Compound & Space group & Case & measured & Method & Remark & Surface formation energy [J m⁻²] \\
\hline
rhombohedral GaInO$_{3}$ & R-3 & (0001)-oriented surface, thickness t = 14.1 Å & - & MACE-MPA-0 (machine-learned potential) & - & 1.20 \\
orthorhombic Ag$_{2}$NiPd & Pmmm & (110)-oriented surface, thickness t = 9.1 Å & - & GGA-PBE & - & 0.98 \\
orthorhombic ordered ThSi$_{0.5}$Ge$_{0.5}$ & Pmc2$_{1}$ & (010)-oriented surface, thickness t = 17.6 Å & - & r²SCAN & - & 1.52 \\
MnP-type chromium phosphide & - & (001)-oriented surface, thickness t = 11.9 Å & - & r²SCAN & doubtful: it includes the strain energy of another functional's geometry & 1.46 \\
PtS & P42/mmc & (101) surface, 15.3 Å film & - & PET-MAD-S 1.6 (machine-learned potential) & - & 1.09 \\
orthorhombic MoPt$_{2}$ & Immm & (001)-oriented surface, thickness t = 16.7 Å & - & SevenNet-l3i5 (machine-learned potential) & - & 2.03 \\
EuIn2Bi2 & P-3m1 & (10-10) surface, 9.2 Å film & - & PET-OMat-S (machine-learned potential) & - & 0.43 \\
orthorhombic B$_{2}$MnNb & Amm2 & (010)-oriented surface, thickness t = 6.4 Å & - & GGA-PBE & - & 3.14 \\
tetragonal IrRu & P4/mmm & (110)-oriented surface, thickness t = 11.4 Å & - & r²SCAN & doubtful: it includes the strain energy of another functional's geometry & 3.33 \\
orthorhombic PdPtSi$_{2}$ & Pmn2$_{1}$ & (010)-oriented surface, thickness t = 5.5 Å & - & PET-OMAD-S (machine-learned potential) & - & 1.65 \\
orthorhombic AgBiIn & Imm2 & (010)-oriented surface, thickness t = 8.4 Å & - & PET-MAD-S 1.6 (machine-learned potential) & - & 0.17 \\
orthorhombic IrO$_{4}$Ti & Cmmm & (100)-oriented surface, thickness t = 9.6 Å & - & GGA-PBEsol & - & 1.52 \\
InGaS2 & Pmn21 & (100) surface, 5.7 Å film & - & GGA-PBEsol & - & 0.70 \\
monoclinic magnesium metastannate & C2/m & (001)-oriented surface, thickness t = 18.1 Å & - & SevenNet-0 (machine-learned potential) & - & 0.82 \\
beta-Si3N4 & P63/m & (0001) surface, 5.9 Å film & Si3N4 (phase not stated): mean surface energy 1.8 J/m² (powder, clean, not oxidised) & PET-OMAD-S (machine-learned potential) & - & 2.75 \\
monoclinic Ge$_{2}$NbSi$_{2}$W & C2/m & (100)-oriented surface, thickness t = 16.3 Å & - & PET-MAD-S 1.6 (machine-learned potential) & - & 1.58 \\
tetragonal GeNiPd & P4/nmm & (001)-oriented surface, thickness t = 18.6 Å & - & GGA-PBE & doubtful: it includes the strain energy of another functional's geometry & 0.99 \\
trigonal ordered Ga$_{0.75}$Al$_{0.25}$As & P3m1 & (11-20)-oriented surface, thickness t = 10.0 Å & - & rev-vdW-DF2 & doubtful: it includes the strain energy of another functional's geometry & 0.70 \\
ζ-Fe2N-type ditungsten carbide & - & (001)-oriented surface, thickness t = 5.2 Å & - & AM05 & doubtful: it includes the strain energy of another functional's geometry & 3.65 \\
orthorhombic CaO$_{4}$Zn$_{3}$ & Amm2 & (010)-oriented surface, thickness t = 3.9 Å & - & PET-OMAD-S (machine-learned potential) & doubtful: the cells may differ in a second way, such as a distortion that only some of them made, so their differences needn't come from the stated change & 2.56 \\
hexagonal InY$_{2}$ & P6$_{3}$/mmc & (10-10)-oriented surface, thickness t = 18.5 Å & - & GGA-PBE & doubtful: it includes the strain energy of another functional's geometry & 1.13 \\
rhombohedral zinc germanium nitride & R3m & (11-20)-oriented surface, thickness t = 6.4 Å & - & LDA+U & doubtful: it includes the strain energy of another functional's geometry & 1.62 \\
BaPbH6 & R-3m & (11-20) surface, 3.6 Å film & - & PBE+D3(BJ) & doubtful: it includes the strain energy of another functional's geometry & 0.37 \\
LiBiO3 & R-3c & (11-20) surface, 10.8 Å film & - & LDA & doubtful: it includes the strain energy of another functional's geometry & 1.39 \\
orthorhombic As$_{2}$Ga$_{3}$P & Imm2 & (100)-oriented surface, thickness t = 7.9 Å & - & PBE+D3 & doubtful: it includes the strain energy of another functional's geometry & 0.84 \\
trigonal Au$_{5}$CuSn$_{6}$ & P-3m1 & (10-10)-oriented surface, thickness t = 3.8 Å & - & optB88-vdW & doubtful: it includes the strain energy of another functional's geometry & 0.75 \\
Ga2AlAs2Sb & Pmn21 & (100) surface, 8.2 Å film & - & GGA-PBEsol & - & 0.64 \\
trigonal AlAsGaN & P3m1 & (11-20)-oriented surface, thickness t = 7.0 Å & - & LDA & doubtful: it includes the strain energy of another functional's geometry & 0.21 \\
rhombohedral Cl$_{4}$LaRb & R-3m & (11-20)-oriented surface, thickness t = 7.6 Å & - & PBE+D3(BJ) & - & 0.34 \\
orthorhombic N$_{2}$TaV & Imm2 & (100)-oriented surface, thickness t = 4.3 Å & - & r²SCAN & doubtful: it includes the strain energy of another functional's geometry & 3.47 \\
indium phosphide & - & (110)-oriented surface, thickness t = 8.3 Å & surface energy 0.86 J/m² ((110) face, fracture surface energy) & GGA-PBE & doubtful: it includes the strain energy of another functional's geometry & 0.57 \\
trigonal C$_{3}$TaZr$_{2}$ & P-3m1 & (10-10)-oriented surface, thickness t = 8.4 Å & - & GGA-PBEsol & - & 3.65 \\